Calculations on monoclinic BiSbSTe2 (C2/m) with rVV10 yield a bulk modulus B0 of 33 GPa. Calculations on tetragonal Pt2HfSr (P4/mmm) with HISS yield a bulk modulus B0 of 98 GPa. Calculations on Zr2MnZn3 (R-3m) with MACE-MPA-0 (machine-learned potential) yield a bulk modulus B0 of 93 GPa. Calculations on orthorhombic CdBeSSe (Pmc21) with DFT (PBEsol) yield a bulk modulus B0 of 69 GPa. With PET-OMat-S (machine-learned potential), we obtain for orthorhombic Mo9Ti2Ta (Immm) a bulk modulus B0 of 222 GPa. Calculations on trigonal BiPbCsBr6 (P312) with DFT-LDA (remark: doubtful: it relaxed to a cell whose proportions differ from the given one's by over 8%) yield a bulk modulus B0 of 15 GPa. With HSE06 hybrid DFT, we obtain for monoclinic Sr2Li3NaSe4 (Cm) a bulk modulus B0 of 37 GPa. With DFT (PBEsol), we obtain for LiCuIn2Se4 (I-42m) a bulk modulus B0 of 47 GPa. With HSE06 hybrid DFT, we obtain for monoclinic InLi3Na2O4 (C2) a bulk modulus B0 of 66 GPa. Calculations on Pb2PtS6 (C2/m) with r²SCAN+rVV10 yield a bulk modulus B0 of 39 GPa. With MACE-MPA-0 (machine-learned potential), we obtain for orthorhombic Mg3SrS4 (Cmmm) a bulk modulus B0 of 66 GPa. With DFT (PBEsol), we obtain for tetragonal Bi2CdMgK2 (P-4m2) a bulk modulus B0 of 21 GPa. With SevenNet-0 (machine-learned potential), we obtain for PdPt7In4 (P-1) a bulk modulus B0 of 168 GPa. With PET-MAD-S 1.6 (machine-learned potential), we obtain for trigonal Zn2CdSeTe2 (P3m1) a bulk modulus B0 of 45 GPa. With DFT (PBEsol), we obtain for cubic GaPtTi6 (Pm-3) a bulk modulus B0 of 146 GPa. Calculations on trigonal LiGeP (P3m1) with DFT (PBEsol) yield a bulk modulus B0 of 42 GPa.